Crystal	Case	Method	Remark	Result
amorphous In-Ga-Zn oxide (In:Ga:Zn = 2:1:3)	O atom (neighbours Ga at 1.85 Å (which has 4 O), Zn at 2.06 Å (3 O), In at 2.12 Å (5 O), Zn at 2.16 Å (4 O); 2.47 Å from the defect) at an O vacancy (charge 0; the missing O was bonded to 1 Ga and 2 Zn; nearest metals Ga at 1.4 Å, Zn at 1.5 Å, Zn at 2.1 Å, Zn at 3.1 Å and In at 3.5 Å), 1 eV broadening, energy scale calibrated to ZnO's measured peak	r2SCAN with a full core hole	such values missed their lab check; a learned potential made the glass	photon energy at which the O K-edge absorption cross section first reaches 0.25 Mb 531.90 eV; intensity-weighted mean energy of the O K-edge absorption (528–548 eV) 538.68 eV; energy of the 1st of 3 peaks in the oxygen K-edge X-ray absorption spectrum 534.8 eV; O K-edge absorption peak energy (2nd of 3 peaks) 537.6 eV; energy position of peak 3 of 3 in the O K-edge absorption spectrum 540.7 eV
a-InGaZnO4 (low density, 5.24 g/cc)	O atom (of a hydroxyl; neighbours Ga at 1.86 Å (which has 4 O), Zn at 1.92 Å (4 O); H at 0.982 Å; 0.98 Å from the defect) at interstitial H (charge +1; as a hydroxyl; nearest metals Ga at 2.4 Å, Zn at 2.4 Å, In at 3.1 Å, Ga at 3.3 Å and Ga at 3.3 Å), 1 eV line broadening, absolute energy scale set by the measured peak of ZnO	LAK with a full core hole on r2SCAN geometries	such values missed their lab check; a learned potential made the glass	photon energy at which the O K-edge absorption cross section first reaches 0.25 Mb 534.24 eV; intensity-weighted mean energy of the O K-edge absorption (528–548 eV) 539.32 eV; energy of the 1st of 2 peaks in the oxygen K-edge X-ray absorption spectrum 537.0 eV; O K-edge absorption peak energy (2nd of 2 peaks) 546.3 eV
a-InGaZnO (In:Ga:Zn = 1:3:2)	O atom (neighbours Ga at 1.91 Å (which has 4 O), Zn at 1.97 Å (3 O), Zn at 2.15 Å (4 O), In at 2.16 Å (5 O)), quenched sample no. 8, free of defects, convolved with a 1 eV broadening function, energies calibrated on the observed peak of ZnO	r2SCAN with a full core hole	such values missed their lab check; a learned potential made the glass	photon energy at which the O K-edge absorption cross section first reaches 0.25 Mb 532.36 eV; intensity-weighted mean energy of the O K-edge absorption (528–548 eV) 538.54 eV; E_peak of the O K-edge absorption (single peak) 533.9 eV
a-Ga-Zn-O (cation ratio Ga:Zn = 1:2)	O atom (of a hydroxyl; neighbours Ga at 1.92 Å (which has 4 O), Zn at 2.08 Å (4 O), Zn at 2.22 Å (5 O); H at 0.970 Å; 0.97 Å from the defect) at interstitial H (charge +1; as a hydroxyl; nearest metals Ga at 2.4 Å, Zn at 2.5 Å, Zn at 2.6 Å, Ga at 2.8 Å and Zn at 3.1 Å), 1 eV line broadening, absolute energy scale set by the measured peak of ZnO	r2SCAN with a full core hole	such values missed their lab check; a learned potential made the glass	photon energy at which the O K-edge absorption cross section first reaches 0.25 Mb 534.07 eV; intensity-weighted mean energy of the O K-edge absorption (528–548 eV) 539.09 eV; E_peak of the O K-edge absorption (single peak) 536.4 eV
amorphous In-Zn oxide (In:Zn = 1:1)	O atom (neighbours Zn at 2.04 Å (which has 4 O), Zn at 2.05 Å (4 O), Zn at 2.07 Å (4 O), In at 2.07 Å (4 O); 2.31 Å from the defect) at an O vacancy (charge +2; the missing O was bonded to 2 In and 2 Zn; nearest metals In at 2.1 Å, In at 2.2 Å, Zn at 2.4 Å, Zn at 2.7 Å and Zn at 3.3 Å), 1 eV broadening, energy scale calibrated to ZnO's measured peak	r2SCAN with half a core hole	such values missed their lab check; a learned potential made the glass	photon energy at which the O K-edge absorption cross section first reaches 0.25 Mb 530.66 eV; intensity-weighted mean energy of the O K-edge absorption (528–548 eV) 538.46 eV; energy of the 1st of 3 peaks in the oxygen K-edge X-ray absorption spectrum 536.1 eV; O K-edge absorption peak energy (2nd of 3 peaks) 538.7 eV; energy position of peak 3 of 3 in the O K-edge absorption spectrum 543.7 eV
a-In-Ga-O (cation ratio In:Ga = 3:1)	O atom (neighbours Ga at 1.89 Å (which has 4 O), Ga at 1.97 Å (4 O), In at 2.23 Å (6 O), In at 2.43 Å (5 O); 3.97 Å from the defect) at an O vacancy (charge +2; the missing O was bonded to 2 In and 2 Ga; nearest metals Ga at 2.0 Å, Ga at 2.1 Å, In at 2.6 Å, In at 2.7 Å and In at 3.6 Å), 1 eV line broadening, absolute energy scale set by the measured peak of ZnO	r2SCAN with half a core hole	such values missed their lab check; a learned potential made the glass	photon energy at which the O K-edge absorption cross section first reaches 0.25 Mb 532.52 eV; intensity-weighted mean energy of the O K-edge absorption (528–548 eV) 538.61 eV; energy of the 1st of 2 peaks in the oxygen K-edge X-ray absorption spectrum 535.5 eV; O K-edge absorption peak energy (2nd of 2 peaks) 539.0 eV
a-Ga-Zn-O (cation ratio Ga:Zn = 1:5)	O atom (of a hydroxyl; neighbours Zn at 2.02 Å (which has 4 O), Zn at 2.06 Å (5 O), Zn at 2.06 Å (4 O); H at 0.975 Å; 0.97 Å from the defect) at interstitial H (charge +1; as a hydroxyl; nearest metals Zn at 2.4 Å, Zn at 2.4 Å, Zn at 2.5 Å, Zn at 2.6 Å and Zn at 2.8 Å), 1 eV line broadening, absolute energy scale set by the measured peak of ZnO	LAK with a full core hole on r2SCAN geometries	such values missed their lab check; a learned potential made the glass; includes a lasting rearrangement of the glass	photon energy at which the O K-edge absorption cross section first reaches 0.25 Mb 533.78 eV; intensity-weighted mean energy of the O K-edge absorption (528–548 eV) 539.30 eV; energy of the 1st of 3 peaks in the oxygen K-edge X-ray absorption spectrum 536.1 eV; O K-edge absorption peak energy (2nd of 3 peaks) 538.5 eV; energy position of peak 3 of 3 in the O K-edge absorption spectrum 544.3 eV
a-InGaZnO (In:Ga:Zn = 3:2:1)	O atom (of a hydroxyl; neighbours Ga at 1.99 Å (which has 5 O), In at 2.25 Å (6 O), In at 2.28 Å (6 O); H at 1.008 Å; 1.01 Å from the defect) at interstitial H (charge +1; as a hydroxyl; nearest metals In at 2.6 Å, In at 2.6 Å, Ga at 2.6 Å, Ga at 2.7 Å and In at 3.0 Å), 1 eV line broadening, absolute energy scale set by the measured peak of ZnO	r2SCAN with a full core hole	such values missed their lab check; a learned potential made the glass	photon energy at which the O K-edge absorption cross section first reaches 0.25 Mb 533.21 eV; intensity-weighted mean energy of the O K-edge absorption (528–548 eV) 539.60 eV; energy of the 1st of 2 peaks in the oxygen K-edge X-ray absorption spectrum 535.2 eV; O K-edge absorption peak energy (2nd of 2 peaks) 540.5 eV
a-In-Zn-O (cation ratio In:Zn = 2:1)	O atom (neighbours In at 2.08 Å (which has 5 O), In at 2.23 Å (6 O), In at 2.24 Å (5 O), In at 2.28 Å (6 O)), quenched sample no. 3, free of defects, convolved with a 1 eV broadening function, energies calibrated on the observed peak of ZnO	LAK with a full core hole on r2SCAN geometries	such values missed their lab check; a learned potential made the glass	photon energy at which the O K-edge absorption cross section first reaches 0.25 Mb 531.29 eV; intensity-weighted mean energy of the O K-edge absorption (528–548 eV) 538.46 eV; energy of the 1st of 4 peaks in the oxygen K-edge X-ray absorption spectrum 533.1 eV; O K-edge absorption peak energy (2nd of 4 peaks) 536.6 eV; energy position of peak 3 of 4 in the O K-edge absorption spectrum 540.7 eV; O K-edge XANES peak energy (peak 4 of 4) 544.5 eV
a-Ga-Zn-O (cation ratio Ga:Zn = 2:1)	O atom (neighbours Ga at 1.85 Å (which has 4 O), Ga at 1.85 Å (4 O), Zn at 2.02 Å (4 O)), quenched sample no. 4, free of defects, convolved with a 1 eV broadening function, energies calibrated on the observed peak of ZnO	r2SCAN with a full core hole	such values missed their lab check; a learned potential made the glass	photon energy at which the O K-edge absorption cross section first reaches 0.25 Mb 532.31 eV; intensity-weighted mean energy of the O K-edge absorption (528–548 eV) 538.80 eV; energy of the 1st of 3 peaks in the oxygen K-edge X-ray absorption spectrum 534.2 eV; O K-edge absorption peak energy (2nd of 3 peaks) 538.7 eV; energy position of peak 3 of 3 in the O K-edge absorption spectrum 546.2 eV
a-In-Zn-O (cation ratio In:Zn = 5:1)	O atom (neighbours In at 2.17 Å (which has 5 O), In at 2.20 Å (5 O), In at 2.29 Å (5 O), In at 2.45 Å (5 O); 2.4 Å from the defect) at an O vacancy (charge +2; the missing O was bonded to 3 In; nearest metals In at 2.5 Å, In at 2.6 Å, In at 2.6 Å, In at 3.4 Å and In at 3.4 Å), 1 eV line broadening, absolute energy scale set by the measured peak of ZnO	r2SCAN with half a core hole	such values missed their lab check; a learned potential made the glass	photon energy at which the O K-edge absorption cross section first reaches 0.25 Mb 531.23 eV; intensity-weighted mean energy of the O K-edge absorption (528–548 eV) 537.76 eV; energy of the 1st of 3 peaks in the oxygen K-edge X-ray absorption spectrum 533.3 eV; O K-edge absorption peak energy (2nd of 3 peaks) 537.4 eV; energy position of peak 3 of 3 in the O K-edge absorption spectrum 545.0 eV
a-Ga-Zn-O (cation ratio Ga:Zn = 5:1)	O atom (neighbours Ga at 1.79 Å (which has 4 O), Zn at 1.94 Å (5 O), Ga at 1.97 Å (6 O)), quenched sample no. 3, free of defects, convolved with a 1 eV broadening function, energies calibrated on the observed peak of ZnO	LAK with a full core hole on r2SCAN geometries	such values missed their lab check; a learned potential made the glass	photon energy at which the O K-edge absorption cross section first reaches 0.25 Mb 531.87 eV; intensity-weighted mean energy of the O K-edge absorption (528–548 eV) 538.87 eV; energy of the 1st of 5 peaks in the oxygen K-edge X-ray absorption spectrum 535.2 eV; O K-edge absorption peak energy (2nd of 5 peaks) 537.5 eV; energy position of peak 3 of 5 in the O K-edge absorption spectrum 540.1 eV; O K-edge XANES peak energy (peak 4 of 5) 542.1 eV